Simulation summary

| Compound | Case | Functional | Remark | BDE at 0 K [eV] |
|---|---|---|---|---|
| Cl atom loss from gaseous MoCl3(NH2) to form MoCl2(NH2) | - | PBE0-D3(BJ)//ωB97X-D3(BJ) | not checked against measurements | 3.38 |
| the gas-phase dissociation PO2I → PO2 + I | - | ωB97M-V//ωB97X-D3(BJ) | not checked against measurements | 2.10 |
| O atom loss from gaseous COBr2 to form CBr2 | - | ωB97M-V//ωB97X-D3(BJ) | not checked against measurements | 7.31 |
| Cl atom loss from gaseous SbClBr2 to form SbBr2 | - | CCSD(T)//ωB97X-D3(BJ) | not checked against measurements | 3.28 |
| Cl atom loss from gaseous MoF2Cl3 to form MoF2Cl2 | - | CCSD(T)//ωB97X-D3(BJ) | not checked against measurements; some of this molecule's thresholds have a large triples correction | 2.28 |
| the gas-phase dissociation Al(iBu)2 → Al(iBu) + iBu | - | ωB97M-V//ωB97X-D3(BJ) | not checked against measurements | 1.68 |
| the gas-phase dissociation TaO2I → TaO2 + I | - | CCSD(T)//ωB97X-D3(BJ) | not checked against measurements | 3.15 |
| HfCl3 + NC4H8 dissociation channel of the isolated HfCl3(NC4H8) molecule | ligand: pyrrolidino | r2SCAN-D4//ωB97X-D3(BJ) | not checked against measurements | 3.98 |
| gas-phase dissociation La(iPr-fmd)2 → La(iPr-fmd) + iPr-fmd | iPr-fmd: N,N'-diisopropylformamidinato | B2GP-PLYP-D3(BJ)//ωB97X-D3(BJ) | not checked against measurements; a ground state's spin is unsure | 4.92 |
| gas-phase dissociation InMe2(NC4H8) → InMe(NC4H8) + CH3 | ligand: pyrrolidino | r2SCAN-D4//ωB97X-D3(BJ) | not checked against measurements | 2.44 |
| O atom loss from gaseous PbOF2 to form PbF2 | - | ωB97M-V//ωB97X-D3(BJ) | not checked against measurements | 0.44 |
| gas-phase dissociation 4-ClC6H4NH2 → C6H4Cl (SMILES Clc1cc[c]cc1) + NH2 | parent molecule: 4-chloroaniline | ωB97M-V//ωB97X-D3(BJ) | not checked against measurements | 4.51 |
| O atom loss from gaseous SO2 to form SO | - | CCSD(T)//ωB97X-D3(BJ) | not checked against measurements | 5.51 |
| gas-phase dissociation AlPhCl → AlCl + Ph | - | CCSD(T)//ωB97X-D3(BJ) | not checked against measurements | 1.90 |
| the gas-phase dissociation Ta(iPr)F4 → TaF4 + iPr | - | ωB97M-V//ωB97X-D3(BJ) | not checked against measurements | 2.70 |
| F atom loss from gaseous ZrF(OH) to form Zr(OH) | - | PBE0-D3(BJ)//ωB97X-D3(BJ) | not checked against measurements; a ground state's spin is unsure | 6.74 |
| gas-phase dissociation InH2(NMe2) → InH(NMe2) + H | - | B2GP-PLYP-D3(BJ)//ωB97X-D3(BJ) | not checked against measurements | 2.97 |
| gas-phase dissociation LaHEt2 → LaEt2 + H | - | PBE0-D3(BJ)//ωB97X-D3(BJ) | not checked against measurements | 2.88 |
| F atom loss from gaseous TeOF3 to form TeOF2 | - | B2GP-PLYP-D3(BJ)//ωB97X-D3(BJ) | not checked against measurements | 1.71 |
| Al(O2CH) + O2CH dissociation channel of the isolated Al(O2CH)2 molecule | - | r2SCAN-D4//ωB97X-D3(BJ) | not checked against measurements | 3.93 |
| Br atom loss from gaseous BBrI to form BI | - | r2SCAN-D4//ωB97X-D3(BJ) | not checked against measurements | 3.36 |
| gas-phase dissociation ZrF4(OMe2) → ZrF3(OMe2) + F | - | ωB97M-V//ωB97X-D3(BJ) | not checked against measurements | 6.78 |
| CF3 + CH2 dissociation channel of the isolated CF3CH2 molecule | parent molecule: 2,2,2-trifluoroethyl radical | B2GP-PLYP-D3(BJ)//ωB97X-D3(BJ) | not checked against measurements | 4.51 |
| Cl atom loss from gaseous GeCl3 to form GeCl2 | - | PBE0-D3(BJ)//ωB97X-D3(BJ) | not checked against measurements | 2.03 |